Calculated properties

Y2Cu6Al (space group P-3m1) was studied in DFT-r2SCAN, where its Y-site V_zz equals -0.65 ×10²¹ V/m², its (V_xx − V_yy)/V_zz at the Y site equals 0.00, its Cu-site V_zz equals 1.78 ×10²¹ V/m², its (V_xx − V_yy)/V_zz at the Cu site equals 0.58, its Cu quadrupolar coupling magnitude equals 9.47 MHz and its highest nuclear quadrupole resonance frequency of copper equals 4.99 MHz.

Ga₄IrPt₃Sr₂ (space group No. 115) was studied in DFT-r2SCAN, where its Sr-site V_zz equals 1.25 ×10²¹ V/m², its (V_xx − V_yy)/V_zz at the Sr site equals 0.72, its Sr quadrupolar coupling magnitude equals 9.19 MHz and its highest nuclear quadrupole resonance frequency of strontium equals 1.46 MHz.

Within r²SCAN+rVV10, NaRbSe₄W (space group No. 11) is found to have a Rb-site V_zz of -1.74 ×10²¹ V/m², a (V_xx − V_yy)/V_zz at the Rb site of 0.67, a Rb quadrupolar coupling magnitude of 5.62 MHz, a highest nuclear quadrupole resonance frequency of rubidium of 3.02 MHz, a Na-site V_zz of 0.48 ×10²¹ V/m² and a (V_xx − V_yy)/V_zz at the Na site of 0.71.

Ca6Ge2O (space group P21/c) was studied in DFT-r2SCAN, where its Ge-site V_zz equals 4.12 ×10²¹ V/m², its (V_xx − V_yy)/V_zz at the Ge site equals 0.74, its Ge quadrupolar coupling magnitude equals 19.5 MHz, its highest nuclear quadrupole resonance frequency of germanium equals 3.10 MHz, its O-site V_zz equals -0.48 ×10²¹ V/m² and its (V_xx − V_yy)/V_zz at the O site equals 0.80.

F₆Li₃Rh (space group No. 148) was studied in DFT-r2SCAN, where its Li-site V_zz equals 0.096 ×10²¹ V/m², its (V_xx − V_yy)/V_zz at the Li site equals 0.64, its Li quadrupolar coupling magnitude equals 0.093 MHz and its highest nuclear quadrupole resonance frequency of lithium equals 0.050 MHz.

ordered Sr₀.₅Ca₀.₅H₂ (space group No. 62) was studied in DFT-r2SCAN, where its Sr-site V_zz equals 4.00 ×10²¹ V/m², its (V_xx − V_yy)/V_zz at the Sr site equals 0.32, its Sr quadrupolar coupling magnitude equals 29.5 MHz, its highest nuclear quadrupole resonance frequency of strontium equals 4.87 MHz, its Ca-site V_zz equals 1.92 ×10²¹ V/m² and its (V_xx − V_yy)/V_zz at the Ca site equals 0.43.

Rb2AlBr5 (space group I4mm) was studied in r²SCAN+rVV10, where its Rb-site V_zz equals 1.34 ×10²¹ V/m², its (V_xx − V_yy)/V_zz at the Rb site equals 0.49, its Rb quadrupolar coupling magnitude equals 4.31 MHz, its highest nuclear quadrupole resonance frequency of rubidium equals 2.24 MHz, its Al-site V_zz equals 0.69 ×10²¹ V/m² and its (V_xx − V_yy)/V_zz at the Al site equals 0.00.

Within DFT-r2SCAN, Mo₅Sc (space group No. 12) is found to have a Sc-site V_zz of -0.78 ×10²¹ V/m², a (V_xx − V_yy)/V_zz at the Sc site of 0.54, a Sc quadrupolar coupling magnitude of 4.16 MHz and a highest nuclear quadrupole resonance frequency of scandium of 0.865 MHz.

Within DFT-r2SCAN, Cu₂S₄SrTi (space group No. 23) is found to have a S-site V_zz of 3.67 ×10²¹ V/m², a (V_xx − V_yy)/V_zz at the S site of 0.18, a S quadrupolar coupling magnitude of 6.16 MHz and a highest nuclear quadrupole resonance frequency of sulfur of 3.10 MHz.

BiCl₆CuTl (space group No. 5) was studied in r²SCAN+U+rVV10, where its Tl-site V_zz equals -1.61 ×10²¹ V/m², its (V_xx − V_yy)/V_zz at the Tl site equals 0.89, its Bi-site V_zz equals 12.8 ×10²¹ V/m², its (V_xx − V_yy)/V_zz at the Bi site equals 0.53, its Bi quadrupolar coupling magnitude equals 130 MHz and its highest nuclear quadrupole resonance frequency of bismuth equals 21.2 MHz.

NbO₆Ra₂V (space group No. 139) was studied in r²SCAN+U, where its V-site V_zz equals -6.77 ×10²¹ V/m², its (V_xx − V_yy)/V_zz at the V site equals 0.00, its V quadrupolar coupling magnitude equals 8.51 MHz and its highest nuclear quadrupole resonance frequency of vanadium equals 1.82 MHz.

Within DFT-r2SCAN, LaNi₆Y₂ (space group No. 191) is found to have a La-site V_zz of -3.41 ×10²¹ V/m², a (V_xx − V_yy)/V_zz at the La site of 0.00, a La quadrupolar coupling magnitude of 17.0 MHz, a highest nuclear quadrupole resonance frequency of lanthanum of 3.64 MHz, an Y-site V_zz of -4.91 ×10²¹ V/m² and a (V_xx − V_yy)/V_zz at the Y site of 0.00.

Within DFT-r2SCAN, ordered Ti₂Ge₀.₅Si₀.₅C (space group No. 187) is found to have a Ge-site V_zz of -21.4 ×10²¹ V/m², a (V_xx − V_yy)/V_zz at the Ge site of 0.00, a Ge quadrupolar coupling magnitude of 101 MHz, a highest nuclear quadrupole resonance frequency of germanium of 16.9 MHz, a Si-site V_zz of -8.52 ×10²¹ V/m² and a (V_xx − V_yy)/V_zz at the Si site of 0.00.

SrMo(PO4)2 (space group P-1) was studied in r²SCAN+U, where its Sr-site V_zz equals 7.86 ×10²¹ V/m², its (V_xx − V_yy)/V_zz at the Sr site equals 0.11, its Sr quadrupolar coupling magnitude equals 58.0 MHz, its highest nuclear quadrupole resonance frequency of strontium equals 9.65 MHz, its Mo-site V_zz equals 8.96 ×10²¹ V/m² and its (V_xx − V_yy)/V_zz at the Mo site equals 0.35.

Within DFT-r2SCAN, Ag₂HfZn₉ (space group No. 166) is found to have a Hf-site V_zz of 12.6 ×10²¹ V/m², a (V_xx − V_yy)/V_zz at the Hf site of 0.00, a Hf quadrupolar coupling magnitude of 1025 MHz, a highest nuclear quadrupole resonance frequency of hafnium of 220 MHz, an Ag-site V_zz of -0.07 ×10²¹ V/m² and a (V_xx − V_yy)/V_zz at the Ag site of 0.00.

Within DFT-r2SCAN, Nb3PdAu (space group I4mm) is found to have a Pd-site V_zz of -5.52 ×10²¹ V/m², a (V_xx − V_yy)/V_zz at the Pd site of 0.00, a Pd quadrupolar coupling magnitude of 88.1 MHz and a highest nuclear quadrupole resonance frequency of palladium of 26.4 MHz.

Within r²SCAN+rVV10, Cs3Cd2Br2Cl5 (space group I4/mmm) is found to have a Cd-site V_zz of -2.33 ×10²¹ V/m², a (V_xx − V_yy)/V_zz at the Cd site of 0.00, a Br-site V_zz of 17.1 ×10²¹ V/m², a (V_xx − V_yy)/V_zz at the Br site of 0.00, a Br quadrupolar coupling magnitude of 128 MHz and a highest nuclear quadrupole resonance frequency of bromine of 63.8 MHz.

Within DFT-r2SCAN, ordered Ba₀.₅Ca₀.₅MoO₄ (space group No. 119) is found to have a Ba-site V_zz of 7.74 ×10²¹ V/m², a (V_xx − V_yy)/V_zz at the Ba site of 0.00, a Ba quadrupolar coupling magnitude of 44.2 MHz, a highest nuclear quadrupole resonance frequency of barium of 22.1 MHz, a Ca-site V_zz of 0.72 ×10²¹ V/m² and a (V_xx − V_yy)/V_zz at the Ca site of 0.00.

Within DFT-r2SCAN, BaPd (space group No. 63) is found to have a Ba-site V_zz of -4.39 ×10²¹ V/m², a (V_xx − V_yy)/V_zz at the Ba site of 0.11, a Ba quadrupolar coupling magnitude of 25.0 MHz and a highest nuclear quadrupole resonance frequency of barium of 12.5 MHz.

Mg₄Pt₁₅Sc (space group No. 123) was studied in DFT-r2SCAN, where its Sc-site V_zz equals -0.09 ×10²¹ V/m², its (V_xx − V_yy)/V_zz at the Sc site equals 0.00, its Sc quadrupolar coupling magnitude equals 0.495 MHz and its highest nuclear quadrupole resonance frequency of scandium equals 0.106 MHz.

ordered LaNi₂Sb₀.₅As₁.₅ (space group No. 115) was studied in DFT-r2SCAN, where its La-site V_zz equals 2.45 ×10²¹ V/m², its (V_xx − V_yy)/V_zz at the La site equals 0.70, its La quadrupolar coupling magnitude equals 12.2 MHz, its highest nuclear quadrupole resonance frequency of lanthanum equals 2.48 MHz, its Sb-site V_zz equals -21.5 ×10²¹ V/m² and its (V_xx − V_yy)/V_zz at the Sb site equals 0.00.

Ag₂IrSc₈ (space group No. 12) was studied in DFT-r2SCAN, where its Ag-site V_zz equals -9.02 ×10²¹ V/m² and its (V_xx − V_yy)/V_zz at the Ag site equals 0.37.

Within r²SCAN+rVV10, KLuAgTe3 (space group P21/m) is found to have a Lu-site V_zz of -7.14 ×10²¹ V/m², a (V_xx − V_yy)/V_zz at the Lu site of 0.75, a Lu quadrupolar coupling magnitude of 602 MHz and a highest nuclear quadrupole resonance frequency of lutetium of 121 MHz.

Au₂BaLaSn₂ (space group No. 164) was studied in DFT-r2SCAN, where its Ba-site V_zz equals -3.69 ×10²¹ V/m², its (V_xx − V_yy)/V_zz at the Ba site equals 0.00, its Ba quadrupolar coupling magnitude equals 21.0 MHz, its highest nuclear quadrupole resonance frequency of barium equals 10.5 MHz, its La-site V_zz equals 5.26 ×10²¹ V/m² and its (V_xx − V_yy)/V_zz at the La site equals 0.00.